Simulation summary

[SevenNet-l3i5 (machine-learned potential)] tetragonal NbMoWCrN₂ (space group P4mm): alloy formation enthalpy from the P4mm parent compounds NbMo₂CrN₂ and NbW₂CrN₂ = 6.980 meV atom⁻¹